With r2SCAN and r2SCAN+rVV10, we obtain for Ba2AlSbSe5 (space group Cmc21) a static permittivity of 77.0.
With r2SCAN and HSE06, we obtain for Ca<sub>2</sub>CuF<sub>8</sub> (space group C2/m) a static permittivity of 7.0.
With r2SCAN and r2SCAN+rVV10, we obtain for KSbS<sub>2</sub> (space group C2/c) a static permittivity of 15.4.
Calculations on KPrSiSe<sub>4</sub> (space group P2<sub>1</sub>) with r2SCAN and r2SCAN+rVV10 yield a static permittivity of 9.8.
With DFT (r2SCAN), we obtain for LaY<sub>2</sub>TaO<sub>7</sub> (space group Cmcm) a static permittivity of 28.2.
With DFT (r2SCAN), we obtain for ordered BaW<sub>0.5</sub>Mo<sub>0.5</sub>O<sub>4</sub> (space group I-4) a static permittivity of 9.1.
Calculations on LiC<sub>5</sub>H<sub>3</sub>O<sub>2</sub>N<sub>4</sub>·2H<sub>2</sub>O (space group P1) with r2SCAN and r2SCAN+rVV10 yield a static permittivity of 4.1.
With DFT (r2SCAN), we obtain for ordered AgGaSe<sub>0.5</sub>S<sub>1.5</sub> (space group C2) a static permittivity of 9.5.